Computed values

TASK gives an O vacancy with 2 N in place of 2 O beside it near the interface of amorphous Al2O3 on ZnO(11-20) (depth in a-Al₂O₃ = 0.5 Å, relative to interface 1) (remark: one site in one model; the same calculation in HSE06 missed its lab check) an E(+1/0) − EV, with EV of ZnO of 1.37 eV.